Task: estimate the AM05 result for InPt3 in Pm-3m (on the lattice of Ag3In).
Answer: calculated band gap 0.00 eV
When unstrained InPt3 (Cu3Au type, Pm-3m) is measured, the band gap is 0 eV (a metal, no gap).

Task: estimate the GW (G0W0@LDA) result for zinc blende GaP.
Answer: calculated band gap 2.23 eV
Experimentally, it has a band gap of 2.26 eV (cubic, 300 K).